Compound; Symmetry; Case; observed; Functional; Remark; Result
Cs2Rb3CuSb2; R3m; -; -; r2SCAN; -; formation energy from the elements -0.49 eV atom⁻¹
Zn2InAl2; -; (100)-oriented slab, around 10 Å in thickness, indices relative to the ordered structure's axes, outermost In exchanged for Tl; -; HISS; -; work function 4.41 eV
In2GeTe6; C2/c; -; -; PBEsol; -; calculated energy band gap 0.53 eV
Mg3AuZn2; No. 123; aluminum substitutional on zinc (AlZn), 1-in-8 replacement; -; optPBE-vdW; -; energy of substitution 0.23 eV
NiAs-type SnCu; No. 194; palladium substitutional on tin (PdSn), dopant: Pd, 6.25%; -; PBEsol; -; N(E) within ~0.4 eV of EF 0.349 states/eV per atom
Pd5Zn; P-62m; -; -; r2SCAN; -; formation energy from the elements -0.22 eV atom⁻¹
Co2Zr3Si4; C2/m; -; -; r²SCAN+SOC; -; N(E) within ~0.4 eV of EF 0.567 states/eV per atom
Ir3Pt; I4/mmm; (100) surface, 7.7 Å film; -; LDA; -; N(E) within ~0.2 eV of EF 1.416 states/eV per atom
Mg2NiAg; No. 225; -; -; r2SCAN; -; unit-cell parameter a 6.332 Å
GaAlS2Se; No. 8; -; -; HSE06; -; formation energy from the elements -0.94 eV atom⁻¹
TiTaW2; No. 44; -; -; PBEsol; -; volume 16.2 Å3/atom
TiSnS4(110) slab; No. 74; t_film = 10.0 Å; -; r2SCAN; -; ionisation energy 6.50 eV
FePd8; I4/mmm; (100) surface, 8.2 Å film; -; HSE06; -; net magnetization 0.76 μ_B/atom
Ta2O5; Pmmn; Al substituting for Ta, 6.25% Al; undoped Ta2O5 (phase not stated): band gap 4.0 eV; HSEsol; doubtful: the moment doesn't fit the electron count, so bands are partly filled on this k-mesh; "calculated maximum bandgap in the neighbourhood of the Fermi energy 1.925 eV; calculated E_LUMO − E_HOMO 0.000 eV; total magnetization of the cell 1.519 Bohr magnetons; largest single-site spin moment (m_max) 0.842 Bohr magnetons"
MgGeSb2; No. 122; -; -; HSE06; -; "density 4.515 g/cm³; mean nearest-neighbor separation 2.692 Å; unit-cell parameter a 6.418 Å; lattice parameter c 12.16 Å; average nearest-neighbor distance around Sb (CN = 4) 2.733 Å"
NaSrBi(10-10) slab; No. 189; t_film = 21.6 Å; -; WC; -; surface energy 0.71 J m-2
LaPdAuSn2(010) slab; No. 11; t_film = 9.2 Å; -; HSE06; doubtful: it includes the strain energy of another functional's geometry; surface energy 0.98 J m-2
Ir7Rh3; C2/m; (100) surface, 13.5 Å film; -; r2SCAN; -; N(E) within ~0.2 eV of EF 1.183 states/eV per atom
Ta4Pt5Ge5; No. 1; tin substitutional on germanium (SnGe) (9-fold site), 1-in-10 replacement; -; r2SCAN; -; energy of substitution 0.10 eV
α-strontium metasilicate; -; selenium substitutional on silicon (SeSi) (site 2 of 2), 1-in-6 replacement; -; PBE0; -; "calculated maximum bandgap in the neighbourhood of the Fermi energy 4.750 eV; calculated E_LUMO − E_HOMO 4.750 eV"
Ti5Cu; Cmmm; (100) surface, 4.0 Å film; -; HSE12; doubtful: it includes the strain energy of another functional's geometry; surface energy 1.72 J m-2
AgCu3Al12; No. 69; gold substitutional on copper (AuCu) (next to 4 Ag and 8 Al), 1-in-6 replacement; -; r2SCAN; -; energy of substitution -0.27 eV
Zr2NbAu(110) slab; No. 123; t_film = 9.7 Å; -; r2SCAN; -; work function 4.07 eV
SiGe3C4; No. 8; -; -; BEEF-vdW; doubtful: it includes the strain energy of another functional's geometry; mixing enthalpy with respect to P63mc SiC and P63mc GeC 11.60 meV/atom